DFT results

DFT-PBEsol gives Ba<sub>2</sub>BiTaO<sub>6</sub> (P4/mmm) a formation energy of -2.45 eV/atom.

DFT-PBE gives AgCuS<sub>2</sub> (P2<sub>1</sub>/c) a volume of 19.7 Å³/atom.

DFT-PBEsol predicts that Ba<sub>3</sub>ZrNb<sub>2</sub>O<sub>9</sub> (P4/mmm) has a volume of 13.9 Å³/atom.

DFT (LDA) gives GaAlNP (P3m1) a volume of 14.8 Å³/atom.

DFT-PBEsol gives HfZrN<sub>2</sub> (P4/mmm) (+0.8% biaxial strain parallel to (001)) a volume of 11.7 Å³/atom.

DFT (LDA) gives TiTaSe2Te2 (P-6m2) a theoretical band gap of 0.00 eV.

vdW-DF-cx gives α-Si<sub>3</sub>N<sub>4</sub> (P31c) (+2.4% biaxial strain parallel to (0001)) a hole mass (harmonic mean over directions) of 1.264 m_e.

MACE-MPA-0 (machine-learned potential) gives YInGa2Al2N6 (Cm) a volume of 13.0 Å³/atom.